Simulation summary

compound & symmetry & case & theory & remark & result \\
\hline
NiPSe$_3$ & C2/m & cell parameters taken from NiPS$_3$ & rev-vdW-DF2 & - & ⟨d$_{NN}$⟩ 2.246 Å; mean first-shell distance at the Se site 2.199 Å \\
ordered W$_{0.5}$Mo$_{0.5}$STe & P3m1 & shear strain of +2.25% between the [1$\bar{1}$00] and [0001] directions & PBE+D3(BJ) & - & ⟨d$_{NN}$⟩ 2.541 Å; minimum first-shell distance around S 2.418 Å; d$_{max}$ from S to its first coordination shell 2.441 Å \\
ordered CoNiGe$_{0.5}$Si$_{0.5}$ & P$\bar{6}$m2 & cell parameters taken from Ir$_2$Ni$_2$GeSi & PBE & - & ⟨d$_{NN}$⟩ 2.420 Å; avg. NN distance at the Co site (14 neighbors) 2.704 Å \\
intermetallic MnFePt & Fmm2 & uniaxial ε_[001] = -4.5%, ε$_⊥$ = 0 & PBE & - & ⟨d$_{NN}$⟩ 2.496 Å; minimum first-shell distance around Fe 2.433 Å; d$_{max}$ from Fe to its first coordination shell 2.694 Å \\
titanium zirconium nitride TiZr$_2$N$_3$ & P$\bar{3}$m1 & cell parameters taken from HfZr$_2$N$_3$ & PBE & - & ⟨d$_{NN}$⟩ 2.275 Å; avg. NN distance at the Ti site (6 neighbors) 2.233 Å \\
lithium lead oxide Li$_8$PbO$_6$ & R$\bar{3}$ & cell parameters taken from Li$_8$VO$_6$ & PBEsol & - & ⟨d$_{NN}$⟩ 1.847 Å; avg. NN distance at the Pb site (6 neighbors) 2.135 Å \\
Mn$_2$NCl & P3m1 & under biaxial strain of +2.4% in the (0001) plane, other dimensions fixed & PBE & - & ⟨d$_{NN}$⟩ 2.022 Å; minimum first-shell distance around Cl 2.475 Å; d$_{max}$ from Cl to its first coordination shell 2.514 Å \\
Hf4Ti2C3N3 & Pm & +2.25% shear strain between [001] and [010] & PBE & - & ⟨d$_{NN}$⟩ 2.204 Å; minimum first-shell distance around C 2.136 Å; d$_{max}$ from C to its first coordination shell 2.313 Å \\
lead zirconium niobium oxide Pb$_2$ZrNbO$_6$ & P4mm & under biaxial strain of +2.4% in the (001) plane, other dimensions fixed & r2SCAN & - & ⟨d$_{NN}$⟩ 2.105 Å; minimum first-shell distance around Pb 2.551 Å; d$_{max}$ from Pb to its first coordination shell 2.551 Å \\
barium strontium iridium oxide Ba$_2$SrIrO$_6$ & Fm$\bar{3}$m & uniaxial ε_[001] = -3%, ε$_⊥$ = 0 & PBEsol & not the ground state & ⟨d$_{NN}$⟩ 2.155 Å; minimum first-shell distance around Sr 2.247 Å; d$_{max}$ from Sr to its first coordination shell 2.332 Å \\
platinum nickel silicide PtNi$_3$Si$_4$ & P2$_1$ & uniaxial ε_[001] = +4.5%, ε$_⊥$ = 0 & PBE & - & ⟨d$_{NN}$⟩ 2.347 Å; minimum first-shell distance around Si 2.296 Å; d$_{max}$ from Si to its first coordination shell 2.904 Å \\
layered LCO & - & -1.5% equibiaxial strain in (11$\bar{2}$0), other strain components zero & PBEsol & - & ⟨d$_{NN}$⟩ 1.928 Å; minimum first-shell distance around Co 1.892 Å; d$_{max}$ from Co to its first coordination shell 1.901 Å \\
Pd$_3$As$_2$Se$_2$ & C2/m & shear strain of +1.8% between the [010] and [001] directions & PBEsol & - & ⟨d$_{NN}$⟩ 2.487 Å; minimum first-shell distance around Pd 2.465 Å; d$_{max}$ from Pd to its first coordination shell 3.157 Å \\
sodium fluoride NaF$_2$ & - & ultrathin sheet & r2SCAN & - & ⟨d$_{NN}$⟩ 2.091 Å; out-of-plane distance between the outermost atoms 0.000 Å; a-axis lattice constant 4.103 Å; lattice parameter b 7.644 Å; avg. NN distance at the Na site (4 neighbors) 2.169 Å \\
K2Ge2Se5 & P21/m & +4.5% shear strain between [001] and [010] & PBE & - & ⟨d$_{NN}$⟩ 2.568 Å; minimum first-shell distance around Ge 2.304 Å; d$_{max}$ from Ge to its first coordination shell 2.425 Å \\
beta-Si3N4 & P63/m & +0.75% shear strain between [11-20] and [1-100] & PBE & - & ⟨d$_{NN}$⟩ 1.744 Å; minimum first-shell distance around Si 1.741 Å; d$_{max}$ from Si to its first coordination shell 1.749 Å \\